With transition-state theory with Eckart tunneling on PW6B95-D3(BJ)//ωB97X-D3(BJ), we obtain for the gas-phase reaction HF + Si(OSiH3)3 → H + SiF(OSiH3)3 (second reactant: a molecular model of an E′ centre, which is a threefold Si with an unpaired electron; surface modeled: silica) (remark: not checked against measurements) a log10 of the high-pressure-limit rate constant (cm³ molecule⁻¹ s⁻¹) at 100 °C of -21.2, a log10 of the high-pressure-limit rate constant (cm³ molecule⁻¹ s⁻¹) at 200 °C of -19.5, a log10 of the high-pressure-limit rate constant (cm³ molecule⁻¹ s⁻¹) at 300 °C of -18.4 and a log10 of the high-pressure-limit rate constant (cm³ molecule⁻¹ s⁻¹) at 400 °C of -17.6. With transition-state theory with Eckart tunneling on CCSD(T)//ωB97X-D3(BJ), we obtain for the gas-phase ligand exchange BCl3 + AlH3 → BHCl2 + AlH2Cl (remark: not checked against measurements; in ωB97M-V at 300 °C it's limited by collisions, so only an upper bound; overstated, as the saddle lies below the reactants; a second search found a slower path, over a saddle) a log10 of the high-pressure-limit rate constant (cm³ molecule⁻¹ s⁻¹) at 100 °C of -9.3, a log10 of the high-pressure-limit rate constant (cm³ molecule⁻¹ s⁻¹) at 200 °C of -9.3, a log10 of the high-pressure-limit rate constant (cm³ molecule⁻¹ s⁻¹) at 300 °C of -9.3 and a log10 of the high-pressure-limit rate constant (cm³ molecule⁻¹ s⁻¹) at 400 °C of -9.2.